{"formula": "gaseous SbCl2(OMe)", "case": "name: dichloro(methoxo)antimony", "xc": "B2GP-PLYP-D3(BJ)//ωB97X-D3(BJ)", "remark": "not checked against measurements", "vertical ionization potential [eV]": 10.50, "first adiabatic ionization energy [eV]": 9.95, "AEA [eV]": 1.43, "vertical detachment energy of the anion [eV]": 3.17}
{"formula": "wurtzite-type AlN with scandium substituted on 27.1% of the cation sites", "case": "0% biaxially strained (0001) film, disorder represented by a single Al35Sc13N48 SQS, concerted polarization flip through the flat-layered hexagonal structure", "xc": "r2SCAN+rVV10", "remark": "this method missed its lab check; real films switch at far lower fields", "E_c,int from the path's maximum slope, forward direction [MV/cm]": 26.2, "homogeneous-switching coercive field from the path's steepest slope, backward [MV/cm]": 25.8}
{"formula": "β-Si3N4(0001) with 6.0 F and 6.0 NH per nm²", "case": "recoil ejection of H from the surface, T = 0 K, cell area A = 1.50 nm², outward recoil ⊥ surface, H bound to 1 surface N, height −0.45 Å relative to the topmost atom", "xc": "r2SCAN+rVV10 on r2SCAN geometries", "remark": "not checked against measurements", "E_removal (neutral H to infinite separation, unrelaxed) [eV]": 5.05}
{"formula": "a 5-layer stack of WS2 in AbA BcB AbA CaC AbA stacking", "case": "sites lettered from the bottom, anions in capitals", "xc": "r2SCAN+rVV10", "lattice parameter fixed to that of the isolated monolayer [Å]": 3.173, "potential step ΔV (upper minus lower vacuum) [mV]": 2.2, "out-of-plane dipole moment per unit area P_2D (positive upward) [pC/m]": 0.019}